Q: What does MACE-MPA-0 (machine-learned potential) give for Ti2IrPtSi4 [Pm, monoclinic] (+2.25% shear strain between [010] and [100])?
A: The strain energy is 0.845 meV atom⁻¹ and the σ_shear is 0.858 GPa.